Computed values

| formula | space group | system | theory | result |
|---|---|---|---|---|
| TiB | Pnma | - | optB86b-vdW | density of states N(E) averaged over approximately EF ± 0.2 eV 0.516 states/eV per atom |
| Ni-Al compound NiAl3 | Cmmm, no. 65 | - | AM05 | density of states N(E) averaged over approximately EF ± 0.2 eV 0.402 states/eV per atom |
| Ti-Ru-Al compound Ti3Ru2Al3 | Pmm2, no. 25 | - | revTPSS | density of states N(E) averaged over approximately EF ± 0.2 eV 0.763 states/eV per atom; spin polarisation in the vicinity of the Fermi level -2.92 %; highest spin magnetic moment among all atomic sites 0.295 μ_B |
| manganese iron boride MnFeB8 | C2/m, no. 12 | - | PBE | density of states N(E) averaged over approximately EF ± 0.2 eV 0.128 states/eV per atom; spin polarisation in the vicinity of the Fermi level -24.39 %; highest spin magnetic moment among all atomic sites 0.525 μ_B |
| TiNbSiGe | Pmm2, no. 25 | under biaxial strain of -2% in the (001) plane | r2SCAN+rVV10 | density of states N(E) averaged over approximately EF ± 0.2 eV 0.470 states/eV per atom |
| nickel cobalt boride NiCoB2 | Pmn2_1, no. 31 | - | PBEsol | density of states N(E) averaged over approximately EF ± 0.2 eV 0.470 states/eV per atom |
| strontium hafnium antimonide SrHfSb6 | Cm, no. 8 | at a pressure of 6 GPa | RPBE | density of states N(E) averaged over approximately EF ± 0.2 eV 0.429 states/eV per atom |
| CoAgB2 | Amm2 | - | PBE | density of states N(E) averaged over approximately EF ± 0.2 eV 0.412 states/eV per atom; mean Fermi velocity ⟨vF⟩ 2.880 10⁵ m/s |
| WRuP2I2 | P-6m2 | - | r²SCAN | density of states N(E) averaged over approximately EF ± 0.2 eV 0.781 states/eV per atom |
| Ni-Au-Sn compound Ni3Au3Sn2 | R3m, no. 160 | at a pressure of 20 GPa | r2SCAN+SOC | density of states N(E) averaged over approximately EF ± 0.2 eV 0.411 states/eV per atom |
| LaB2C2 | P4/mbm, no. 127 | uniaxial ε_[110] = +1.5%, ε⊥ = 0 | vdW-DF-cx | density of states N(E) averaged over approximately EF ± 0.2 eV 0.200 states/eV per atom |
| ordered NiSi0.25Ge0.75 | Pm, no. 6 | under biaxial strain of +3% in the (010) plane | r²SCAN | density of states N(E) averaged over approximately EF ± 0.2 eV 0.334 states/eV per atom |